DFT results

DFT-PBEsol gives Er replacing Y (ErY) (14-fold site) in Y-Ni compound Y₈Ni (P-62m) (6.25% Er-doped) (remark: doubtful) a net spin moment of the cell of 2.265 μB.